compound  space group  system  theory  remark  result
potassium selenide (K<sub>2</sub>Se)  #139  Cl<sub>Se</sub> center, +1.5% biaxial strain in the (001) plane, 1/8 doping  PBEsol  -  lattice constant a 5.468 Å; lattice constant c 7.624 Å; mean distance from the doped site to its 8 nearest neighbours 3.443 Å; change in volume per atom 1.104 %
NiFe<sub>3</sub>Si<sub>2</sub>(010)  #38  3.9 Å slab  PBEsol  -  density of states within about 0.2 eV of the Fermi level 0.654 states/eV per atom; spin polarisation near the Fermi level -22.13 %; largest spin moment on one atom 2.048 μB
Al<sub>3</sub>N<sub>2</sub>As  #8  Ge<sub>As</sub> center, on 1 of 5 sublattice sites  PBE  -  substitution energy 0.1 eV
ordered GaSe<sub>0.625</sub>S<sub>0.375</sub>  #8  neutral S<sub>i</sub> center, 32-atom supercell  LDA  -  calculated widest gap near the Fermi level 0.684 eV; calculated gap between filled and empty levels 0.684 eV
AgAu  P4/mmm  (101) surface, 14.1 Å film  PET-OMAD-S (machine-learned potential)  -  surface energy 1.0 J/m²
lead zirconate (PbZrO<sub>3</sub>)  #99  -  PBE  -  highest zone-centre vibration of the computed cell 774.2 cm⁻¹
alpha-germanium monosulfide  -  2D slab, 1 ML  rVV10  -  cleavage energy 0.5 J/m²
Cu<sub>3</sub>Ni<sub>2</sub>(100)  #12  7.2 Å slab  PBEsol  -  density of states within about 0.2 eV of the Fermi level 1.267 states/eV per atom
Ta<sub>3</sub>Hf<sub>2</sub>C<sub>5</sub>(010)  #71  6.8 Å slab  PBEsol  -  mean distance to the nearest neighbour 2.183 Å; distance between the film's outermost nuclei 4.626 Å; shortest distance between two atoms 2.063 Å
InYN<sub>2</sub>(110)  #123  7.2 Å slab  r²SCAN  -  work function 3.8 eV
Al<sub>2</sub>CuCo  #123  neutral Al<sub>Cu</sub> center, relative to the pure elements, supercell of 32 atoms  SevenNet-0 (machine-learned potential)  -  formation energy 0.5 eV
Li2PdGa  F-43m  (110) surface, 12.8 Å film  WC  doubtful: it includes the strain energy of another functional's geometry  surface energy 1.0 J/m²